Simulation summary

When the Ag-In-Au compound AgIn2Au (I4mm) is calculated with PET-OMAD-S (machine-learned potential), the shear modulus (Hill average) is 12.44 GPa, the Young's modulus (Hill average) is 35.19 GPa, the Poisson's ratio (Hill average) is 0.414, the longitudinal speed of sound in a polycrystal is 2.839 km/s, the transverse speed of sound in a polycrystal is 1.088 km/s and the elastic Debye temperature is 132.9 K.
When Zr4GaC2P (P-6m2) is calculated with PET-OMAD-S (machine-learned potential), the shear modulus (Hill average) is 92.18 GPa, the Young's modulus (Hill average) is 226.8 GPa, the elastic constant C11 is 252.3 GPa, the elastic constant C12 is 88.64 GPa, the elastic constant C13 is 83.84 GPa and the elastic constant C33 is 245.4 GPa.
When Cu3Sc3SiSe8 (P-4) is calculated with PET-OMAD-S (machine-learned potential), the shear modulus (Hill average) is 10.00 GPa, the Young's modulus (Hill average) is 28.11 GPa, the elastic constant C11 is 63.83 GPa, the elastic constant C12 is 36.90 GPa, the elastic constant C13 is 47.20 GPa and the elastic constant C33 is 57.60 GPa.
We ran LDA on CaCdAg4S4 (calcium cadmium silver sulfide) (C2/m) and found that its shear modulus (Hill average) is 22.71 GPa, its Young's modulus (Hill average) is 62.87 GPa, its Poisson's ratio (Hill average) is 0.384, its longitudinal speed of sound in a polycrystal is 4.392 km/s, its transverse speed of sound in a polycrystal is 1.903 km/s and its elastic Debye temperature is 240.4 K.
When Pt3TeSOSe3 (Cm) is calculated with rVV10, the shear modulus (Hill average) is 27.84 GPa, the Young's modulus (Hill average) is 69.83 GPa, the highest zone-centre vibration of the computed cell is 393.2 cm⁻¹, the energy of mixing from Pt3TeS2Se3 and Pt3TeO2Se3 in the Cm structure is 17.07 meV/atom, the Poisson's ratio (Hill average) is 0.254 and the longitudinal speed of sound in a polycrystal is 3.096 km/s.
We ran GFN1-xTB (tight binding) on NbTi3N4 (niobium titanium nitride) (Pmmm) and found that its shear modulus (Hill average) is 115.9 GPa, its Young's modulus (Hill average) is 300.1 GPa, its Poisson's ratio (Hill average) is 0.294, its longitudinal speed of sound in a polycrystal is 7.479 km/s, its transverse speed of sound in a polycrystal is 4.037 km/s and its elastic Debye temperature is 656.4 K.
When the Mg-Nb-Ru-Ir compound MgNbRuIr (F-43m) is calculated with PET-OMAD-S (machine-learned potential), the shear modulus (Hill average) is 106.6 GPa, the Young's modulus (Hill average) is 273.6 GPa, the elastic constant C11 is 331.8 GPa, the elastic constant C12 is 149.7 GPa, the elastic constant C44 is 118.5 GPa and the Poisson's ratio (Hill average) is 0.283.
We ran GGA-PBEsol on InGa5PSb5 (Pmm2) and found that its shear modulus (Hill average) is 29.02 GPa, its Young's modulus (Hill average) is 73.63 GPa, its Poisson's ratio (Hill average) is 0.268, its Vickers hardness (empirical estimate) is 4.383 GPa, its longitudinal speed of sound in a polycrystal is 4.097 km/s and its transverse speed of sound in a polycrystal is 2.305 km/s.
When BaSrSi (barium strontium silicide) (F-43m) is calculated with LDA, the shear modulus (Hill average) is 12.04 GPa, the Young's modulus (Hill average) is 31.36 GPa, the elastic constant C11 is 52.82 GPa, the elastic constant C12 is 13.33 GPa, the elastic constant C44 is 8.54 GPa and the Poisson's ratio (Hill average) is 0.303.
When HfZr3 (Pmm2) is calculated with PET-OMAD-S (machine-learned potential), the shear modulus (Hill average) is 34.15 GPa, the Young's modulus (Hill average) is 91.07 GPa, the Poisson's ratio (Hill average) is 0.334, the longitudinal speed of sound in a polycrystal is 4.027 km/s, the transverse speed of sound in a polycrystal is 2.012 km/s and the elastic Debye temperature is 238.9 K.
We ran PET-OMat-S (machine-learned potential) on the Ca-Ru-Ga compound Ca2RuGa3 (R-3m) and found that its shear modulus (Hill average) is 38.52 GPa, its Young's modulus (Hill average) is 97.90 GPa, its elastic constant C11 is 111.3 GPa, its elastic constant C12 is 41.64 GPa, its elastic constant C13 is 49.84 GPa and its elastic constant C33 is 141.5 GPa.
When ordered Rh3As1.5P0.5 (Fmm2) is calculated with PET-MAD-S 1.6 (machine-learned potential), the shear modulus (Hill average) is 36.66 GPa, the Young's modulus (Hill average) is 103.3 GPa, the highest zone-centre vibration of the computed cell is 407.2 cm⁻¹, the Poisson's ratio (Hill average) is 0.409, the longitudinal speed of sound in a polycrystal is 4.968 km/s and the transverse speed of sound in a polycrystal is 1.953 km/s.
When Nb4InC2Te (P-6m2) is calculated with SevenNet-l3i5 (machine-learned potential), the shear modulus (Hill average) is 50.02 GPa, the Young's modulus (Hill average) is 133.6 GPa, the elastic constant C11 is 195.8 GPa, the elastic constant C12 is 97.83 GPa, the elastic constant C13 is 98.47 GPa and the elastic constant C33 is 245.7 GPa.
We ran PET-OMat-S (machine-learned potential) on the Mg-Sc-Au-Zn compound Mg2Sc2Au3Zn (P-4m2) and found that its shear modulus (Hill average) is 31.10 GPa, its Young's modulus (Hill average) is 83.56 GPa, its elastic constant C11 is 143.7 GPa, its elastic constant C12 is 43.89 GPa, its elastic constant C13 is 78.51 GPa and its elastic constant C33 is 110.5 GPa.
We ran Hartree-Fock on MgZnCdBeSe4 (I-4) and found that its shear modulus (Hill average) is 29.08 GPa, its Young's modulus (Hill average) is 74.50 GPa, its elastic constant C11 is 85.23 GPa, its elastic constant C12 is 43.87 GPa and its elastic constant C13 is 43.77 GPa.
When CaCoS2O8 (C2/m) is calculated with GGA-PBEsol, the shear modulus (Hill average) is 33.87 GPa, the Young's modulus (Hill average) is 86.04 GPa, the largest spin moment on one atom is 2.543 μB, the Poisson's ratio (Hill average) is 0.270, the longitudinal speed of sound in a polycrystal is 5.718 km/s and the transverse speed of sound in a polycrystal is 3.209 km/s.
When ordered In0.375Ga0.625Sb (I-4m2) is calculated with GGA-PBEsol, the shear modulus (Hill average) is 24.08 GPa, the Young's modulus (Hill average) is 61.76 GPa, the highest zone-centre vibration of the computed cell is 204.3 cm⁻¹, the energy of mixing from InSb and GaSb in the F-43m structure is 16.17 meV/atom, the Poisson's ratio (Hill average) is 0.282 and the Vickers hardness (empirical estimate) is 3.636 GPa.
We ran PET-OMat-S (machine-learned potential) on the Ba-Ag-Al compound BaAgAl2 (R-3m) and found that its shear modulus (Hill average) is 21.50 GPa, its Young's modulus (Hill average) is 54.59 GPa, its elastic constant C11 is 89.37 GPa, its elastic constant C12 is 31.74 GPa, its elastic constant C13 is 17.19 GPa and its elastic constant C33 is 57.62 GPa.
We ran MACE-MPA-0 (machine-learned potential) on the Y-Pd-Li-Hg compound Y6Pd2LiHg3 (I4mm) and found that its shear modulus (Hill average) is 26.61 GPa, its Young's modulus (Hill average) is 69.91 GPa, its elastic constant C11 is 101.5 GPa, its elastic constant C12 is 35.54 GPa, its elastic constant C13 is 49.95 GPa and its elastic constant C33 is 89.15 GPa.
We ran PET-OMat-S (machine-learned potential) on ordered ZnSe0.5S0.25Te0.25 (Pm) and found that its shear modulus (Hill average) is 25.52 GPa, its Young's modulus (Hill average) is 66.01 GPa, its highest zone-centre vibration of the computed cell is 269.5 cm⁻¹, its Poisson's ratio (Hill average) is 0.293, its longitudinal speed of sound in a polycrystal is 4.190 km/s and its transverse speed of sound in a polycrystal is 2.265 km/s.
When the Ti-Hf-Al compound Ti6HfAl (P-6m2) is calculated with PET-MAD-S 1.6 (machine-learned potential), the shear modulus (Hill average) is 44.82 GPa, the Young's modulus (Hill average) is 117.4 GPa, the highest zone-centre vibration of the computed cell is 288.9 cm⁻¹, the energy of mixing from Ti3Al and Ti3Hf in the P63/mmc structure is 62.73 meV/atom, the Poisson's ratio (Hill average) is 0.310 and the longitudinal speed of sound in a polycrystal is 5.325 km/s.
We ran GGA-PBEsol on half-Heusler HfIrBi (F-43m) and found that its shear modulus (Hill average) is 60.15 GPa, its Young's modulus (Hill average) is 159.5 GPa, its elastic constant C11 is 234.9 GPa, its elastic constant C12 is 111.4 GPa, its elastic constant C44 is 59.10 GPa and its Poisson's ratio (Hill average) is 0.326.
When In4Ga3AlAs8 (P-4m2) is calculated with PET-OMat-S (machine-learned potential), the shear modulus (Hill average) is 29.47 GPa, the Young's modulus (Hill average) is 74.54 GPa, the elastic constant C11 is 98.98 GPa, the elastic constant C12 is 20.43 GPa, the elastic constant C13 is 39.19 GPa and the elastic constant C33 is 80.09 GPa.
We ran PET-OMat-S (machine-learned potential) on Be2CdS2Se (Cmc21) and found that its shear modulus (Hill average) is 36.81 GPa, its Young's modulus (Hill average) is 94.36 GPa, its Poisson's ratio (Hill average) is 0.282, its longitudinal speed of sound in a polycrystal is 5.443 km/s, its transverse speed of sound in a polycrystal is 3.000 km/s and its elastic Debye temperature is 376.3 K.
When the Mo-Ni-Al compound MoNi6Al (P4/mmm) is calculated with EAM (force field), the shear modulus (Hill average) is 39.68 GPa, the Young's modulus (Hill average) is 108.0 GPa, the elastic constant C11 is 138.2 GPa, the elastic constant C12 is 125.1 GPa, the elastic constant C13 is 119.4 GPa and the elastic constant C33 is 167.4 GPa.
When ordered In2GeTe0.5S0.5 (I-4) is calculated with MACE-MPA-0 (machine-learned potential), the shear modulus (Hill average) is 14.80 GPa, the Young's modulus (Hill average) is 39.81 GPa, the highest zone-centre vibration of the computed cell is 223.7 cm⁻¹, the energy of mixing from In2GeTe and In2GeS in the I-42d structure is 0.831 meV/atom, the Poisson's ratio (Hill average) is 0.345 and the longitudinal speed of sound in a polycrystal is 3.487 km/s.
When ordered Si0.75Ge0.25SSe (P1) is calculated with PET-OMat-S (machine-learned potential), the shear modulus (Hill average) is 13.81 GPa, the Young's modulus (Hill average) is 33.60 GPa, the highest zone-centre vibration of the computed cell is 504.5 cm⁻¹, the energy of mixing from GeSSe and SiSSe in the Cc structure is -1.861 meV/atom, the Poisson's ratio (Hill average) is 0.217 and the longitudinal speed of sound in a polycrystal is 3.468 km/s.
When TlMgScI2Br4 (C2) is calculated with PET-OMAD-S+D3(BJ) (machine-learned potential), the shear modulus (Hill average) is 6.57 GPa, the Young's modulus (Hill average) is 17.90 GPa, the Poisson's ratio (Hill average) is 0.363, the longitudinal speed of sound in a polycrystal is 2.492 km/s, the transverse speed of sound in a polycrystal is 1.157 km/s and the elastic Debye temperature is 122.4 K.
When Pt7Pd (Fm-3m) is calculated with EAM (force field), the shear modulus (Hill average) is 63.39 GPa, the Young's modulus (Hill average) is 177.0 GPa, the elastic constant C11 is 345.1 GPa, the elastic constant C12 is 254.5 GPa, the elastic constant C44 is 79.39 GPa and the Poisson's ratio (Hill average) is 0.396.
We ran GGA-PBEsol on Ba2LuPO6 (Fm-3m) and found that its shear modulus (Hill average) is 102.7 GPa, its Young's modulus (Hill average) is 256.4 GPa, its elastic constant C11 is 294.6 GPa, its elastic constant C12 is 107.7 GPa and its elastic constant C44 is 109.3 GPa.
We ran PET-OMAD-S (machine-learned potential) on Ga3BP4 (Cm) and found that its shear modulus (Hill average) is 55.25 GPa, its Young's modulus (Hill average) is 138.4 GPa, its highest zone-centre vibration of the computed cell is 611.7 cm⁻¹, its energy of mixing from BP and GaP in the P63mc structure is 149.0 meV/atom, its Poisson's ratio (Hill average) is 0.253 and its Vickers hardness (empirical estimate) is 8.343 GPa.
We ran SevenNet-l3i5 (machine-learned potential) on Y3SiC (Pm-3m) and found that its shear modulus (Hill average) is 49.60 GPa, its Young's modulus (Hill average) is 124.1 GPa, its elastic constant C11 is 163.3 GPa, its elastic constant C12 is 42.96 GPa, its elastic constant C44 is 43.57 GPa and its Poisson's ratio (Hill average) is 0.251.